DFT results

Sc2Ag2C in R-3m, No. 166 by DFT-r2SCAN -> elastic constant (C11) 151 GPa, elastic constant (C12) 63.7 GPa, elastic constant (C13) 60.1 GPa, elastic constant (C33) 158 GPa, elastic constant (C44) 40.7 GPa, elastic constant (C14) 18.0 GPa